Task: estimate the r²SCAN on r²SCAN+rVV10 geometries result for a surface Y atom (bonded to 5 O, and to 2 F of the adsorbate; 0.8 Å below the adsorbate-free surface's top heavy atom) beside reacted MoF6 (split into F5Mo (on O and Y) and F (on Y)) on bare bixbyite Y2O3(111) (coverage 0.52 per nm²) (remark: other products may be lower).
Answer: ground-state Bader charge of Y 2.23 e and Bader atomic charge q(Y) in the core-hole final state, hole charge counted 2.56 e

Q: What does ωB97X-D3(BJ) give for gaseous MnCp(CO)(OH2)⁺ (sextet, cation of: aqua(carbonyl)(cyclopentadienyl)manganese)?
A: The shortest center-to-ligand Mn-C distance is 2.304 angstrom, the longest Mn(center)–C(ligand) distance is 2.327 angstrom, the Mn(center)–O(ligand) distance is 2.154 angstrom, the carbon–manganese–cyclopentadienyl angle is 130 deg, the θ_C-Mn-O is 98 deg and the ∠(Cp_cent–Mn–O) is 132 deg.

Task: estimate the r²SCAN on HSE06 geometries result for the (Ca_Al–Va_Al) defect complex in corundum (Al2O3) (charge -3, spin 1/2, about C1 symmetry, nucleus: O with 3 Al at 1.79 to 1.91 Å, 2.2 Å from the atom with the most spin).
Answer: nuclear quadrupole coupling constant of ¹⁷O 5.62 MHz and local spin population from Voronoi analysis 0.247 electrons

Task: estimate the LDA result for Pca2₁ HfO2 with 12.5% Gd on cation sites, compensated by vacancies on 3.12% of O sites (+2% biaxial strain relative to the polar phase's (001) plane, lowest-energy orientation for this phase, one Hf28Gd4O62 SQS cell) (remark: not checked against measurements).
Answer: relative energy (polar Pca2_1 film = 0) -16.4 meV per formula unit

Task: estimate the PBEsol on HSE06 geometries result for the (La_Hf–Si_Hf) defect complex in HfZrO4 (Pc) (polar orthorhombic phase, Hf and Zr in alternate (001) planes, charge 0, spin 1/2, about C1 symmetry, nucleus: Hf with 7 O at 2.07 to 2.20 Å, 2.14 Å from the atom with the most spin) (remark: a lower, rearranged state exists).
Answer: local spin population from Voronoi analysis -0.007 electrons

Q: What does TASK give for an O atom in an interstitial position near the boundary between monoclinic ZrO2(001) and amorphous SiO2 (2.4 Å into the monoclinic ZrO2 from interface 1, bonded to 1 O at charge +2, bonded to 1 Si + 1 Zr at charge -2) (remark: one site in one model; a metastable level in HSE06; the defect moves or rebonds away from this site; the same calculation in HSE06 missed its lab check)?
A: The ε(+1/0) − E_VBM (monoclinic ZrO2) is 0.39 eV, the ε(0/-1) − E_VBM (monoclinic ZrO2) is 2.02 eV and the ε(-1/-2) − E_VBM (monoclinic ZrO2) is 1.35 eV.

Q: What does G0W0@ωB97X-D3(BJ)//ωB97X-D3(BJ) give for gaseous Li(MeCp) (name: (methylcyclopentadienyl)lithium) (remark: not checked against measurements)?
A: The binding energy of occupied level 14, counted from the highest, with levels of like energy grouped is 23.3 eV and the binding energy of occupied level 15, counted from the highest, with levels of like energy grouped is 26.0 eV.

Task: estimate the PBEsol on HSE06 geometries result for interstitial O (charge 0; 2.5 Å into the amorphous InGaZn4O7 from the interface; nearest its centre are O at 0.0 Å, In at 2.1 Å and In at 2.1 Å) in a stack of amorphous Al2O3 film on amorphous InGaZn4O7 (remark: atoms' shifts narrowly missed their lab check; one small model of the interface; includes a wider rearrangement of the stack; atoms move off their sites).
Answer: defect-induced In 3d core-level binding energy shift (initial-state approximation, single atom at 2.1 Å from the defect centre, lower-valued of 2 groups there) -0.02 eV, defect-induced initial-state In 3d binding-energy shift for one atom 2.1 Å from the defect center (higher-valued of 2 site types at that distance) 0.05 eV, defect-induced In 3d core-level binding-energy shift without final-state effects, for an individual atom 2.2 Å from the defect centre -0.10 eV, defect-induced O 1s core-level binding energy shift (initial-state approximation, single atom at 2.7 Å from the defect centre, lower-valued of 2 groups there) -0.16 eV, defect-induced initial-state O 1s binding-energy shift for one atom 2.7 Å from the defect center (higher-valued of 2 site types at that distance) -0.08 eV and defect-induced O 1s core-level binding energy shift (initial-state approximation, single atom at 2.8 Å from the defect centre, lower-valued of 2 groups there) -0.15 eV

Q: What does r²SCAN+rVV10 give for the band of the antisymmetric deformation of SiH3 bonded to Si (2 modes per cell) at the reacting site after the step Si2H6(g) → Si2H5* + H* (at the two atoms of one dimer (bare Si and bare Si)) on clean Si0.5Ge0.5(001)-2×1 (2.5 nm² supercell) (remark: the product may have lower forms)?
A: The position of the band's lowest-lying mode in the harmonic approximation is 930 1/cm and the upper end of the band's harmonic frequency range is 935 1/cm.

Task: estimate the rev-vdW-DF2 result for an atomic N overlayer on the Al-terminated (100) facet of NiAl (nitrogen coverage 10.6 nm⁻²) (remark: this method missed its lab check on pure metals; the clean slab may be magnetic).
Answer: average adsorption energy per N atom relative to NH3(g) − 3/2 H2(g), negative if exothermic -0.65 eV

Task: estimate the r²SCAN+rVV10 result for the reaction B(C2H5)3(g) + H* → B(C2H5)2* + C2H6(g) (exchange with a surface group; the molecule's C atom bonds to the surface group's H atom, and the rest of the molecule stays on the surface) at a surface N adatom on H-covered AlN(0001)-2×2 with N adatoms (1.00 nm² cell) (remark: not checked against measurements).
Answer: net energy change from isolated reactants to isolated products -1.28 eV, pre-desorption reaction energy E_rxn (vs. separated reactants) -1.62 eV and desorption energy of the gas-phase product 0.34 eV

Task: estimate the HSE06 on r²SCAN geometries result for an H atom (neighbours Ga at 1.57 Å (which has 3 O); nearest O at 2.26 and 2.42 Å) at an O vacancy with one H 2.5 Å away (charge 0; as H on metal; the missing O was bonded to 2 Ga and 1 Zn; the metals nearest to the vacant site are Ga at 1.7 Å, Ga at 1.8 Å, Zn at 2.4 Å, Ga at 2.9 Å and Ga at 3.1 Å) in amorphous GaZnO_x (Ga/Zn = 5/1) (remark: not checked against measurements; a learned potential made the glass; this form is never the stable one in HSE06).
Answer: A_iso(¹H) 4.0 MHz, smallest-magnitude principal value of the ¹H hyperfine tensor 2.0 MHz, principal value of A(¹H) with the second-largest magnitude 2.5 MHz and ¹H hyperfine interaction along the principal axis of strongest coupling 7.5 MHz

Task: estimate the HSE06 ΔSCF on r²SCAN+rVV10 geometries result for a surface Zr atom (bonded to 6 O, and to Cl of the adsorbate; 1.4 Å below the adsorbate-free surface's top heavy atom) beside intact adsorbed Cl2 on bare monoclinic ZrO2(-111) (coverage 0.75 per nm²) (remark: its lab check passed, but had no case like this; its calibration, in a metal, may not carry over; at best metastable, as a reacted form is lower; less sure for a transition metal in a compound).
Answer: Zr 3d5/2 binding energy (referenced to the vacuum level of the adsorbate-free surface, calibrated to one measured line) 186.78 eV

Task: estimate the r²SCAN on r²SCAN+rVV10 geometries result for a C atom (in C7H18NSi, which has no bond to the surface; bonded to 2 H and 2 C; one of 2 alike) of reacted trimethyl(pyrrolidino)silane (turned into C7H18NSi (with H from the slab, with no bond to the surface)) on hydroxylated anatase TiO2(001) slab with 4.7 terminally bound OH per nm² of surface (at a coverage of 0.78/nm²) (remark: the real surface's full reconstruction is left out; other products may be lower).
Answer: ground-state Bader charge of C 0.00 e, Bader atomic charge q(C) in the core-hole final state, hole charge counted -1.10 e, Bader electrons gained by the adsorbate upon core-hole creation (overestimates the charge transfer) 0.07 and difference between the highest and lowest initial-state C 1s shifts of like atoms 0.26 eV

Task: estimate the r²SCAN-D4//ωB97X-D3(BJ) result for the pre-reaction complex of the gas-phase protolysis Zr(OH)3Cl + H2O → Zr(OH)4 + HCl (spin-zero state) (remark: not checked against measurements).
Answer: H(298 K) − ΣH(free reactants, 298 K) -57.2 kJ/mol

Task: estimate the r²SCAN with HSE06 band edges result for the Re_Al defect in rhombohedral LaAlO3.
Answer: highest stable defect charge state 4 e and lowest stable net charge -2 e

Q: What does TASK on r²SCAN geometries give for Zn2SnO4 (P4122) doped with Ti on 3.12% of the Zn sites (7.7×10²⁰ cm⁻³) (ordered neutral dopants, site CN = 6 (O neighbors), undoped-host lattice (r2SCAN), w/o SOC) (remark: not checked against measurements)?
A: The mean energy of the lowest Ti d resonance in the majority spin channel of the conduction band relative to the VBM is 3.02 eV, the lower band edge of the lowest majority-channel Ti d resonance in the conduction band with respect to the VBM is 3.01 eV, the top of the lowest Ti d level for majority spin inside the conduction band, VBM-referenced is 3.03 eV, the degree of filling of the lowest majority-spin titanium d impurity level in the conduction band is 100 % and the Ti weight of the lowest majority-spin Ti d level in the conduction band is 87 %.

Q: What does r²SCAN on r²SCAN+rVV10 geometries give for a C atom (in CHO2; bonded to H and 2 O) of reacted HCOOH (split into CHO2 (on Hf) and H (on N)) on aminated (001) surface of monoclinic HfO2 with 3.8 bridging NH2 and 3.8 bridging OH groups per nm² (at a coverage of 0.95/nm²) (remark: the surface is metastable, as it has a lower form; other products may be lower)?
A: The ground-state Bader charge of C is 1.70 e.

Q: What does r²SCAN+rVV10 give for a Cl atom (bonded to Si; one of 2 alike) of intact adsorbed SiCl2 on (0001) face of low quartz (α-SiO2), terminated by geminal silanols at 9.7 per nm² (at a coverage of 0.70/nm²)?
A: The d(Cl–Si) is 2.15 angstrom and the perpendicular height above the outermost heavy atom of the adsorbate-free substrate is 1.8 angstrom.

Q: What does r²SCAN + Kubo-Greenwood on PBEsol geometries give for amorphous Ru60Si15O25 (melt-quenched, atoms at rest) (remark: this method missed its lab check on glasses; its elements have begun to separate, so it may depend on the cell's size; not fully relaxed; a learned potential made the glass)?
A: The residual dc resistivity is 199 μΩ cm.

Q: What does HSE06 on r²SCAN geometries give for an O atom (bonded to 2 In and 2 Ga at 1.87 to 2.40 Å) in amorphous In-Ga-Zn oxide (In:Ga:Zn = 2:3:1) (defect-free, quenched sample 3) (remark: such values missed their lab check; a learned potential made the glass; the sign means little, as η is near 1)?
A: The C_Q (e²qQ/h) of ¹⁷O is 2.44 MHz.

Q: What does harmonic transition-state theory on optB88-vdW//rev-vdW-DF2 give for cyclo[CCH2CH2CHCHCH2CH2CH]* → cyclo[CCCH2CH2CHCHCH2CH2]* + H* on Ir(100) (remark: the same calculation in rev-vdW-DF2 missed its lab check on barriers)?
A: The log10(kf/s⁻¹) at 200 °C is 12.2, the log10(kf/s⁻¹) at 300 °C is 12.4, the log10(kf/s⁻¹) at 400 °C is 12.5 and the log10 kb (s⁻¹ per site, unit coverages) at 300 °C is 5.3.

Task: estimate the rev-vdW-DF2 result for the reaction AlH2Br* → AlHBr* + H* on Al-terminated D023-ZrAl3(110) (remark: this method puts whole depositions too far uphill).
Answer: energy change of the surface reaction, each species adsorbed on its own 0.18 eV

Task: estimate the GGA-PBEsol result for the (Sn_Zn–Va_Zn) defect complex in cubic ZnS (in the lowest-lying minimum on its diffusion path) (remark: a rival form or path lies close; not checked against measurements).
Answer: lowest eigenvalue of the elastic dipole tensor in charge state 0 (positive for lattice expansion) 0.1 eV, intermediate principal elastic dipole component, charge 0 (sign convention: positive = expansive) 0.6 eV and maximum eigenvalue of the elastic dipole tensor Pij for q = 0 (positive = expansive) 0.8 eV

Q: What does rev-vdW-DF2 give for Hf(NH2)CpCl adsorbed on Hf/N-terminated HfN(100)?
A: The Bader charge on the adsorbate (net) is -0.43 e, the ΔΦ_ads at an area of 1.03 nm² per adsorbate is 0.01 eV and the harmonic ν_max of the adsorbate is 3426 1/cm.

Task: estimate the CCSD(T)//ωB97X-D3(BJ) result for the ligand redistribution HfH3Cl(g) + SiH4(g) → HfH4(g) + SiH3Cl(g) (remark: not checked against measurements).
Answer: H(products) − H(reactants) at 298 K 143.4 kJ/mol

Q: What does DD-r²SCAN give for the (Y_Hf–Va_O) defect complex in hafnon (HfSiO4) (global-minimum configuration found for each charge state) (remark: not checked against measurements)?
A: The lowest principal value of the elastic dipole tensor for q = +1, EF = E_VBM (positive = expansive) is 6.4 eV, the intermediate principal double-force moment of the defect (elastic dipole, positive = expansive), charge +1, Fermi level at the top of the valence band is 11.2 eV and the P1 in the +1 charge state for EF = Ev (elastic dipole principal values ordered P1 ≥ P2 ≥ P3, positive for dilatation of the crystal) is 20.4 eV.

Task: estimate the PBEsol ΔSCF on r²SCAN+rVV10 geometries result for a Cl atom (bonded to 3 Ta of the surface) of the adsorbed product of the step AlCl3 → AlCl2* + Cl* on bare Ta(110) (coverage 0.81 per nm²) (remark: not checked against measurements; the product may have lower forms).
Answer: ΔBE(Cl 2p3/2) vs. Cl bonded to Al in AlCl3(g) (adsorbate-free surface work function Φ added) -1.80 eV

Q: What does LAK on r²SCAN geometries give for an In atom (with a share of the trapped electrons; neighbours O at 2.11, 2.12, 2.24 and 2.39 Å; nearest metal Ga at 2.65 Å; 3.33 Å from the defect) at interstitial H (charge -1; as a hydroxyl; nearest metals In at 2.4 Å, Ga at 2.4 Å, In at 2.6 Å, In at 2.6 Å and In at 3.1 Å) in amorphous In-Ga oxide (In:Ga = 2:1) (remark: such values missed their lab check, which had only other elements; a learned potential made the glass; metals trap two of the electrons, and in HSE06 such forms are almost never as stable as charge +1; includes a lasting rearrangement of the glass; the sign means little, as η is near 1)?
A: The quadrupole coupling constant C_Q of ¹¹⁵In is -338 MHz and the EFG asymmetry parameter η is 1.

Q: What does r²SCAN give for the Ta_i defect in β-Si3N4 (spin magnetic moments of 0 and 1 μB in charge states -1 and -2, respectively, metastable in charge state -1) (remark: one charge is never the lowest (negative U); a lower electronic state was found; the same atoms are lower as another defect; such barriers missed their lab check, and real ones can be far lower)?
A: The classical electron capture barrier at charge -1 from the configuration coordinate diagram is 0.63 eV and the Marcus barrier for electron capture in charge state -1 is 0.61 eV.

Task: estimate the r²SCAN result for an O atom (bonded to 1 In and 3 Zn; 3.30 Å from the defect) at an O vacancy (charge 0; the missing O was bonded to 3 In and 1 Zn; nearest metals Zn at 1.9 Å, In at 1.9 Å, In at 2.1 Å, In at 2.3 Å and Ga at 3.3 Å) in amorphous In-Ga-Zn oxide (In:Ga:Zn = 2:1:3) (remark: not checked against measurements; a learned potential made the glass; with the core hole its sign may differ).
Answer: O 1s XPS binding energy shift (initial-state approximation) referenced to the mean of all O sites in the defect-free film -0.06 eV and change in the atom's initial-state O 1s binding energy on introducing the defect 0.01 eV

Task: estimate the HSE06 on r²SCAN geometries result for C interstitial at the 90° Shockley partial dislocation in C (Fd-3m) (Burgers vector 1/6⟨112⟩, line along ⟨110⟩, glide plane (111), core structure: glide set, with the double-period reconstruction, one defect per 10.1 Å of line) (remark: not checked against measurements).
Answer: ε(0/-1) − E_VBM in the bulk 4.22 eV